Simulation summary

rock-salt gallium(III) arsenide in Fm3̄m; PBEsol+SOC; average DOS within approximately ±0.2 eV of the Fermi level: 0.508 states/eV per atom; average vF: 9.552 10⁵ m/s
KGeSb in P3m1; HSE12; calculated direct gap Eg,dir: 0.698 eV